Calculated properties

We ran PBEsol on Br_O in cubic perovskite BaMoO3 (Pm-3m) (1/24 substitution) and found that its mean density of states in a window of roughly ±0.4 eV centred on E_F is 0.393 states/eV per atom. When the Mg-Mo-Rh compound MgMoRh2 (P4/mmm) is calculated with vdW-DF2, the mean density of states in a window of roughly ±0.4 eV centred on E_F is 0.676 states/eV per atom. We ran HSEsol on Mo_Nb^{0} (site 1 of 2) in Ta-Nb-Mo compound TaNb3Mo4 (Pmmm) (32 atoms per supercell) and found that its mean density of states in a window of roughly ±0.4 eV centred on E_F is 0.562 states/eV per atom. We ran r2SCAN+SOC on the Ca-Ag-Ga compound CaAg2Ga2 (I4/mmm) and found that its mean density of states in a window of roughly ±0.4 eV centred on E_F is 0.465 states/eV per atom.